{"compound": "SrCoGe2O6 (001)", "space_group": "No. 15", "system": "7.9 Å film", "method": "PBEsol", "remark": "doubtful: the result may have an error that comes from the set-up or the analysis", "largest local magnetic moment (spin contribution) [μB]": 2.508}
{"compound": "InGeI3", "space_group": "No. 63", "method": "HSEsol", "computed max. energy gap near E_F [eV]": 2.236, "computed occupied-unoccupied gap [eV]": 2.236}
{"compound": "anticotunnite lithium oxide", "system": "As_O center, 1 in 16", "method": "r2SCAN", "cell spin magnetic moment [μB]": 1, "largest local magnetic moment (spin contribution) [μB]": 0.350}
{"compound": "CaTi2O4", "space_group": "No. 63", "method": "vdW-DF-C09", "density of electronic states g(E) within roughly 0.4 eV on either side of the Fermi level [states/eV per atom]": 0.420}
{"compound": "Ni4AuSn", "space_group": "No. 12", "method": "PET-OMat-S (machine-learned potential)", "volume per atom [A^3/atom]": 13}
{"compound": "germanium dioxide (GeO2)", "space_group": "No. 33", "method": "PBEsol", "E_f [eV per atom]": -1.7, "lab value": "GeO2 (amorphous): formation enthalpy = -1.856 eV/atom (298 K)"}
{"compound": "Co3NiP4", "space_group": "Pm", "system": "neutral P vacancy (next to 4 Co and 2 Ni), 32-atom cell", "method": "SOGGA", "density of electronic states g(E) within roughly 0.4 eV on either side of the Fermi level [states/eV per atom]": 0.495}
{"compound": "Ga5N2P2As", "space_group": "No. 44", "method": "PBEsol", "minimum optical phonon frequency ω_min at the Γ point (imaginary modes negative) [cm^-1]": 66.32}
{"compound": "BeCd2Zn5Te8", "space_group": "No. 160", "system": "V_Zn^{0} center (site 3 of 5), 48-atom cell, from the pure elements", "method": "PET-OMat-S+D3(BJ) (machine-learned potential)", "defect formation enthalpy ΔH_f [eV]": 1.8}
{"compound": "Ti2PtSi2 (100)", "space_group": "No. 127", "system": "15.4 Å film", "method": "HSE06", "density of electronic states g(E) within roughly 0.2 eV on either side of the Fermi level [states/eV per atom]": 0.371}
{"compound": "Ta3Nb5Pb", "space_group": "No. 44", "method": "OFR2", "remark": "doubtful: it includes the strain energy of another functional's geometry", "E_mix (ref. Nb8Pb and Ta8Pb, both I4/mmm) [meV atom⁻¹]": -2.167}
{"compound": "BaPd2PAs", "space_group": "I4/mmm", "method": "PBEsol", "density of electronic states g(E) within roughly 0.4 eV on either side of the Fermi level [states/eV per atom]": 0.434}
{"compound": "NbMoCr4", "space_group": "No. 216", "method": "MVS", "density of electronic states g(E) within roughly 0.4 eV on either side of the Fermi level [states/eV per atom]": 1.275}
{"compound": "InGa3P2As2", "space_group": "No. 156", "method": "HSE06", "computed max. energy gap near E_F [eV]": 1.409, "computed occupied-unoccupied gap [eV]": 1.409}
{"compound": "La3GaO", "space_group": "C2/m", "system": "neutral O vacancy, 30-atom cell", "method": "LDA", "density of electronic states g(E) within roughly 0.4 eV on either side of the Fermi level [states/eV per atom]": 0.995}
{"compound": "PdCu2Se4", "space_group": "No. 74", "method": "r²SCAN+D3(BJ)-ATM", "density of electronic states g(E) within roughly 0.4 eV on either side of the Fermi level [states/eV per atom]": 0.603}
{"compound": "CaPtAuAl2", "space_group": "No. 129", "system": "Al_i^{0} center, 30-atom cell", "method": "PBEsol", "density of electronic states g(E) within roughly 0.4 eV on either side of the Fermi level [states/eV per atom]": 0.439}
{"compound": "CaPt2GaSn (100)", "space_group": "No. 129", "system": "8.5 Å film", "method": "v2-sregTM", "density of electronic states g(E) within roughly 0.2 eV on either side of the Fermi level [states/eV per atom]": 0.545}
{"compound": "Mo2Zn", "system": "film with its surfaces parallel to the (10-10) planes, about 12 Å thick ({211} on the underlying cubic axes), with Al for the outermost Mo", "method": "MGGAC", "work function [eV]": 4.7}
{"compound": "Co2AlSi (110)", "space_group": "No. 123", "system": "7.6 Å film", "method": "PET-OMat-S (machine-learned potential)", "surface energy γ [J m⁻²]": 1.7}
{"compound": "LaY4Al2 (10-11)", "space_group": "No. 166", "system": "13.5 Å film", "method": "HISS", "work function [eV]": 3.1}
{"compound": "Na2LiCoH6", "space_group": "Fm-3m", "system": "(110) surface, 9.9 Å film", "method": "r2SCAN", "computed bandgap energy [eV]": 2.2}
{"compound": "Sc2Zn3Si", "space_group": "Fmmm", "system": "neutral Zn vacancy (site 1 of 2), 36-atom cell", "method": "HSE06", "density of electronic states g(E) within roughly 0.4 eV on either side of the Fermi level [states/eV per atom]": 0.415}
{"compound": "β-indium monoselenide", "system": "atomically thin sheet, 1 layer", "method": "LDA", "ionisation energy [eV]": 6.2}